Simulation summary

crystal, case, functional, remark, result
5-layer stack of BN in Ab Ba Cb Bc Cb stacking, "stacking written from the bottom layer up, anion sites capitalized", r2SCAN+rVV10, not checked against measurements, change in average atomic-site electrostatic potential from layer 1 to layer 2 (numbered from the bottom up) 22.4 mV; charge transfer (CT) in electrons from lower layer 1 to upper layer 2 -0.17 ×10¹² cm⁻²; change in average atomic-site electrostatic potential from layer 2 to layer 3 (numbered from the bottom up) -118.6 mV; charge transfer (CT) in electrons from lower layer 2 to upper layer 3 3.24 ×10¹² cm⁻²; change in average atomic-site electrostatic potential from layer 3 to layer 4 (numbered from the bottom up) -2.7 mV; charge transfer (CT) in electrons from lower layer 3 to upper layer 4 -0.01 ×10¹² cm⁻²
a 5-layer stack of WS2 in AbA CaC BcB CbC BcB stacking, "sites lettered from the bottom, anions in capitals", rev-vdW-DF2, not checked against measurements, change in average atomic-site electrostatic potential from layer 1 to layer 2 (numbered from the bottom up) 68.9 mV; change in average atomic-site electrostatic potential from layer 2 to layer 3 (numbered from the bottom up) 60.7 mV; change in average atomic-site electrostatic potential from layer 3 to layer 4 (numbered from the bottom up) -0.3 mV; change in average atomic-site electrostatic potential from layer 4 to layer 5 (numbered from the bottom up) -8.1 mV